When wurtzite InN is calculated with PBE0+D3(BJ)+SOC, the theoretical band gap is 1.35 eV. As measured, InN (P63mc) has a band gap of 0.7 eV (300 K, direct).